Computed values

At the r2SCAN level, K2Zn3S4 (space group P-4m2) shows a theoretical density of 3.40 g cm⁻³, an E_hull (compound itself excluded from the hull) of 119 meV/atom and an atomization energy per atom of 3.02 eV atom⁻¹.
According to HSE06, TlLuS2 (space group P63/mmc) has a theoretical direct band gap of 3.03 eV.
According to r²SCAN+rVV10, rubidium tin bromide (RbSnBr3) (space group Pna21) has an atomic volume of 35.9 Å3/atom.
According to PBEsol, ZrO2: monoclinic ZrO2 with 1 Nb added, and 2 O and 1 Zr removed, in charge state +2, structure 548e3a has an energy relative to the starting structure of 0.37 eV.